Simulation summary

Within LDA, Hf2TiSe3S3 [P1] (at 4.5 GPa) is found to have a cell volume per atom of 19.4 Å³ per atom.
Within GAM, CdHg3Se4 [R3m] (under an applied pressure of 0.5 GPa) is found to have a lowest zone-centre optic mode frequency (negative when imaginary) of 19.28 1/cm.
Within mBEEF, Ba2ScBiO6 [R-3] (-1% biaxial strain in the (0001) plane) is found to have an elastic strain energy of 2.660 meV/atom and a direction-averaged in-plane stress σip (positive for tension) of -2.665 GPa.
CaLaTi2O6 [R32] was studied in MS-PBEl, where its formation enthalpy equals -3.20 eV per atom.
ZnO [P6_3mc] was studied in HSE06, where its calculated minimum vertical band gap equals 2.407 eV. When ZnO (wurtzite, P63mc) is measured, the band gap is 3.35 eV (300 K, direct).
LaRhNi [Imma] was studied in PET-OMat-S (machine-learned potential) (remark: without LO-TO splitting), where its ω_max(Γ) equals 229 1/cm.
BaSiN2 [I-42d] (+0.8% biaxial strain in the (110) plane) was studied in r2SCAN, where its perpendicular strain ε⊥ along the (110) normal equals -0.953 %.
In4N3P [Pm] was studied in PET-MAD-S 1.6+D3(BJ) (machine-learned potential), where its cell volume per atom equals 17.5 Å³ per atom.
Al5PAs2Sb2 [Imm2] was studied in r2SCAN, where its formation enthalpy equals -0.47 eV per atom.
TiAgZnIn [P4mm] was studied in HISS, where its cell volume per atom equals 17.4 Å³ per atom.
Within PBEsol, RbF2 [I4/mmm] is found to have a lowest zone-centre optic mode frequency (negative when imaginary) of 90.24 1/cm.
Within PBEsol, K2PbSTe [P2_1/m] is found to have a lowest zone-centre optic mode frequency (negative when imaginary) of 35.32 1/cm, a mean electronic dielectric constant ε∞ of 5.655 and a static refractive index n(0) averaged over directions of 2.378.
4H-Ag [P6_3/mmc] (-1% (0001) biaxial strain) was studied in EAM (force field) (remark: without LO-TO splitting), where its ω_max(Γ) equals 171 1/cm.
Within PBEsol, La2Pd4Pt3AuAg2 [Pm] is found to have a K0 of 152 GPa.
MgTe [F-43m] was studied in r2SCAN, where its cell parameter a equals 6.465 Å, its D_calc equals 3.733 g/cm3, its mean nearest-neighbour (NN) spacing equals 2.800 Å and its average distance from Mg to its 4 nearest neighbors equals 2.800 Å. In experiments on it, a = 6.42 Å (zincblende). In experiments on MgTe (wurtzite, P63mc), the density is 3.85 g/cm³.
CaF2-type NiSi2 (+2.25% (110) biaxial strain) was studied in HSE06, where its lowest zone-centre optic mode frequency (negative when imaginary) equals 275.9 1/cm.